Calculated properties

Compound  Space group  Case  Method  Remark  Result
beta-Si3N4  -  defect pair of a C substitutional on Si and a Ti substitutional on Si, charge +1, spin 1/2, about C1 symmetry, nucleus: N with 3 Si at 1.74 to 1.75 Å, 2.81 Å from the atom with the most spin  HSE06  -  isotropic ¹⁴N hfcc 5.55 MHz; ¹⁴N anisotropic hyperfine constant b (A∥ = a + 2b) 3.43 MHz; quadrupolar coupling constant CQ for nitrogen-14 -1.92 MHz; asymmetry of the EFG tensor 0.20; integrated spin magnetization in the atom's Voronoi volume 0.058 electrons; local s-channel spin population (PAW-sphere projection) 0.003 electrons
organosilicate glass (SiCOH) with one methyl group to three Si (modelled as Si30C10O55H30)  -  reaction Si-O + HBr → Si-Br + H-O of one molecule with one Si-O bond, at one 1.63 Å bond picked for a low product, with the attacked Si bonded to 3 O and 1 C, and the leaving O to 2 Si at an angle of 151° to the bond  PBE0-D3(BJ) on r2SCAN+rVV10 geometries  the glass is a bond-switching model  calculated E_LUMO − E_HOMO at Γ for the starting cell without the molecule 8.00 eV; calculated Eg(Γ) of the cell in the reactant complex 7.15 eV; calculated HOMO–LUMO gap of the transition-state cell at Γ 6.39 eV; calculated cell bandgap at the Γ point after the reaction 7.62 eV
bare W(110)  -  surface W atom (bonded to H and 10 W, and to B of the adsorbate; level with the adsorbate-free surface's top heavy atom; one of 3 alike) beside the adsorbed product of the step BH3 → BH2* + H*, coverage 0.88 per nm²  RPBE ΔSCF on r2SCAN+rVV10 geometries  its lab check passed, but had no case like this; the product may have lower forms  W 4f7/2 binding energy (referenced to the Fermi level, calibrated to one measured line) 31.30 eV; W 4f7/2 relative binding energy (substrate line set to zero) -0.10 eV
O vacancy filled by one H in amorphous In-Hf-Zn oxide, In:Hf:Zn atomic ratio 3:1:2  -  averaged across sites  DD-PBE0  a learned potential made the glass; not checked against measurements  Ea,min of the single hop from H on metal to hydroxyl, q = +1 1.40 eV; ΔE‡ of the lowest-barrier H hop among metals, defect charge +1 1.20 eV
Al3Hf  #139  D0_22 structure, 0.2 at.% excess Hf  PBEsol + transition-state theory with r2SCAN vibrations  the same calculation in r2SCAN missed its lab check on diffusion in compounds; a lower path may exist  activation energy for net-transport (non-tracer) diffusion of Hf along the c axis at 300 °C 3.31 eV; log10 D_Hf (cm²/s) at 100 °C, ∥ c, net transport, not tracer -47.6; log10 D_Hf (cm²/s) at 300 °C, ∥ c, net transport, not tracer -32.0; log10 D_Hf (cm²/s) at 400 °C, ∥ c, net transport, not tracer -27.7
reaction Ru(chd)(CO)3* → Ru(chd)(CO)2* + CO* on Al-terminated RuAl(100) precovered with 14.9 Al per nm²  -  1.61 nm² cell, chd: 1,3-cyclohexadiene  r2SCAN+rVV10//rev-vdW-DF2  the same calculation in rev-vdW-DF2 missed its lab check on clean surfaces' barriers; the saddle has no imaginary mode on a rigid slab; the layer is metastable; the top lies below the separated reactants or products  ETS relative to the gas-phase reactant -1.38 eV
HfZrO4  #7  defect pair of a C substitutional on O and a H interstitial defect, at an O site coordinated by 1 Hf and 2 Zr (mean distance 2.11 Å), magnetic moment 0 μB in charge state +1 and 1 μB in charge state 0  DD-r2SCAN  a lower electronic state was found; one charge is never the lowest (negative U); one vibration describes it poorly; from an extrapolated curve; such barriers missed their lab check, and real ones can be far lower  Eb,n (classical, CC diagram, q = +1 before capture) 0.02 eV; nonradiative electron capture barrier in the Marcus approximation, charge state +1 before capture 0.00 eV
GaEt3 adsorbed on aminated monoclinic HfO2(001), with 3.8 bridging NH2 and 3.8 bridging OH per nm²  -  molecularly adsorbed at 0.95 per nm²  HSE06-D3//r2SCAN+rVV10  not checked against measurements; the surface is metastable, as it has a lower form  energy of adsorption, negative when adsorption is favorable -1.39 eV
bare hexagonal La2O3(0001)  -  surface O atom (bonded to 4 La; 0.9 Å below the adsorbate-free surface's top heavy atom) beside reacted SiCl4 (split into Cl3Si (on La and O) and Cl (on La)), coverage 0.83 per nm²  r2SCAN ΔSCF on r2SCAN+rVV10 geometries  its lab check passed, but had no case like this; the substrate's O line converged slowly; other products may be lower; a little less sure, as it converged slowly  O 1s relative binding energy (substrate line set to zero) -0.24 eV; O 1s XPS shift due to final-state effects, measured from the substrate's own peak 0.11 eV
chd adsorbed on Ir(100)  -  chd: 1,3-cyclohexadiene  detailed balance with unit sticking on RPBE//rev-vdW-DF2  the same calculation in rev-vdW-DF2 missed its lab check on binding energies  log10 of the rate constant for desorption in s⁻¹ at 200 °C 4.2; log10 of the rate constant for desorption in s⁻¹ at 300 °C 6.7; log10 of the rate constant for desorption in s⁻¹ at 400 °C 8.4
MgO  #225  defect pair of a N substitutional on O and a N substitutional on O, charge +1, spin 1/2, about D2h symmetry, nucleus: O with 6 Mg at 2.06 to 2.15 Å, 3.35 Å from the atom with the most spin, mean of 8 alike  HSE06  this charge is never the stable one  ¹⁷O principal hyperfine coupling constant (smallest in magnitude) -0.11 MHz; ¹⁷O A-tensor eigenvalue of intermediate magnitude -0.14 MHz; ¹⁷O A-tensor eigenvalue of largest magnitude -1.79 MHz; core contribution to the ¹⁷O Fermi contact term 0.30 MHz
HCO coadsorbed with EtCp on Ru(10-15) (EtCp preadsorbed at 1.8 nm⁻²)  -  supercell area of 1.69 nm²  r2SCAN+rVV10//rev-vdW-DF2  the same calculation in rev-vdW-DF2 missed its lab check on clean surfaces; the clean surface's cell may differ in width  shift in adsorption energy vs. the clean surface (positive if weaker) 0.23 eV
amorphous indium gallium zinc oxide with an atomic ratio of In:Ga:Zn = 1:4:1  -  Zn atom (bonded to 4 O; to 5 O without the defect; 2.42 Å from the defect) at an O vacancy (charge +2; the missing O was bonded to 2 Ga and 2 Zn; nearest metals Ga at 2.0 Å, Zn at 2.4 Å, Ga at 2.8 Å, Zn at 2.9 Å and Zn at 3.3 Å)  r2SCAN  such values missed their lab check; a learned potential made the glass  nuclear quadrupole coupling constant C_Q of ⁶⁷Zn -17.4 MHz; asymmetry ηQ of the quadrupole coupling tensor 0.10
hydroxylated anatase TiO2 (001) facet with 4.7 singly coordinated OH groups per nm²  -  C atom (in C3H9O3Ti; bonded to 3 H and O; one of 3 alike) of the adsorbed product of the step O-H* + Ti(OMe)4 → O-Ti(OMe)3* + MeOH, coverage = 0.78/nm2  PBEsol ΔSCF on r2SCAN+rVV10 geometries  its lab check passed, but had no case like this; the real surface's full reconstruction is left out; the product may have lower forms  binding energy Eb of the carbon 1s level with respect to the vacuum level of the surface without adsorbates (calibrated to one measured line) 291.62 eV
the aqueous cleavage of the Si-Si bond of SiH(OH)2-SiH3 (a cluster model of silicon) by acid hydrolysis with H3O⁺  -  3 further explicit waters, etchant at 1 mol/L, direct path with no adduct  DLPNO-CCSD(T)/CBS//B3LYP-D4 plus ωB97M-V/SMD solvation  this method missed its lab check; probably too high, as the hydronium must stay beside the bond  relative Gibbs energy of the pre-reactive complex (25 °C, separated reactants as zero) 31.6 kJ mol⁻¹; Gibbs free energy of the transition state (Si–O formation, Si–Si cleavage and 3 H transfers) relative to the separated reactants at 25 °C 153.6 kJ mol⁻¹; Gibbs free energy of the product complex relative to the separated reactants at 25 °C -68.6 kJ mol⁻¹
Nb  #229  diffusion of the Ru_Nb-V_Nb complex, path: the lowest for long-range travel  PBEsol  a loosely converged saddle; an unconfirmed saddle; this method missed its lab check  volume of migration, defined as +∂Em/∂p 0.8 Å3